Computed values

ωB97X-D3(BJ) predicts that gaseous SbCl2(OEt) (name: dichloro(ethoxo)antimony) has a Sb–Cl interatomic distance (central atom to ligand) of 2.338 angstrom, a Sb-O internuclear distance of 1.917 angstrom, a Cl–Sb–Cl angle of 96 deg and a θ(Cl–Sb–O) of 98 deg.